| Formula | Symmetry | Method | Remark | Result |
|---|---|---|---|---|
| GaZnZr | P-6m2 | r2SCAN | - | zz component of the Zr electric-field-gradient tensor in its principal axis system -9.38 ×10²¹ V/m²; asymmetry parameter of the electric field gradient at Zr 0.00; magnitude of the Zr quadrupole coupling constant 39.9 MHz; Zr NQR frequency ν_NQR (highest line) 12.0 MHz; zz component of the Zn electric-field-gradient tensor in its principal axis system 2.22 ×10²¹ V/m²; asymmetry parameter of the electric field gradient at Zn 0.00 |
| Al3Pd4MgLa2 | P-4m2 | r2SCAN | - | La 5d PDOS at EF (states/eV/La atom) 1.15; La 4f PDOS at EF (states/eV/La atom) 0.11; Pd 4d PDOS at EF (states/eV/Pd atom) 0.22; Al 3p PDOS at EF (states/eV/Al atom) 0.84 |
| Zr2Na5F13 | C2/m | r2SCAN | - | B/G 2.18; longitudinal sound velocity 4.92 km/s; transverse sound velocity 2.62 km/s; mean sound speed 2.93 km/s; ΘD 369 K; minimum lattice thermal conductivity κ_min 1.0 W m-1 K-1 |
| Sn3Nb2Y4C3 | C2/c | r2SCAN | - | Y 4d PDOS at EF (states/eV/Y atom) 0.45; Nb 4d PDOS at EF (states/eV/Nb atom) 0.82; Sn 5s PDOS at EF (states/eV/Sn atom) 0.017; Sn 5p PDOS at EF (states/eV/Sn atom) 0.19; C 2p PDOS at EF (states/eV/C atom) 0.11 |
| 6H-ZnRbF3 | - | r2SCAN | - | bulk elastic modulus 68 GPa |
| Ti4MgO8 | P1 | HSE06 | - | largest magnitude of the magnetisation integrated over one Ti-centred atomic sphere 0.65 μB |
| TiK2Se3 | C2/c | r²SCAN+rVV10 | - | energy separation ΔE to the next valence band 0.19 eV |
| FeCo6 | C2/m | r2SCAN | metallic, and in good metals electrons carry most of the heat | B/G 1.87; longitudinal sound velocity 6.32 km/s; transverse sound velocity 3.54 km/s; mean sound speed 3.94 km/s; ΘD 526 K; minimum lattice thermal conductivity κ_min 1.5 W m-1 K-1 |
| RbPuSn2F8 | P2/m | r²SCAN+rVV10 | - | μ_0M_s 0.28 T |
| BaNaBSe3 | C2/m | r²SCAN+rVV10 | - | formation enthalpy -1.26 eV per atom |
| Zr2CrIn2S6 | C2/m | r2SCAN | - | m*_DOS (electrons) 2.1 m_e; CB effective density of states at 300 K 7.6e+19 per cm³; energy offset of the next same-spin conduction band 0.03 eV; hole effective mass 1.4 m_e; hole DOS effective mass 1.9 m_e; NV (300 K) 6.5e+19 per cm³ |
| WTlCs2Cl6 | Fm-3m | r²SCAN+U+rVV10 shifted to the HSE06 gap | - | energy at which direct absorption first reaches 10 per micrometre 3.93 eV; optical absorption coefficient for vertical transitions at a wavelength of 589 nm 0.00 per μm; ideal solar cell efficiency for a 0.5 μm thick absorber with direct absorption only 1.8 % |
| Zn4AgPt3Ca2 | P-4m2 | r2SCAN | - | elastic stiffness constant C11 115 GPa; elastic stiffness constant C12 74.0 GPa; elastic stiffness constant C13 95.7 GPa; elastic stiffness constant C33 142 GPa; elastic stiffness constant C44 27.7 GPa; elastic stiffness constant C66 27.8 GPa |
| AgLaC | C2/m | r2SCAN | - | zz component of the La electric-field-gradient tensor in its principal axis system -7.46 ×10²¹ V/m²; asymmetry parameter of the electric field gradient at La 0.20; magnitude of the La quadrupole coupling constant 37.2 MHz; La NQR frequency ν_NQR (highest line) 7.93 MHz; zz component of the Ag electric-field-gradient tensor in its principal axis system 9.47 ×10²¹ V/m²; asymmetry parameter of the electric field gradient at Ag 0.56 |
| AuPt2Cr | P4/mmm | r2SCAN | - | unscreened free-electron (Drude) plasma energy 5.12 eV; minimum unscreened plasma energy over polarizations 4.86 eV; lowest plasmon frequency 21.95 eV; fraction of incident sunlight absorbed by an opaque specimen 36 %; daylight transmittance of a 10 nm film 13 %; spectral extent of optical hyperbolicity 0.00 eV |
| InAu6Pt | Amm2 | r2SCAN | - | bulk elastic modulus 153 GPa |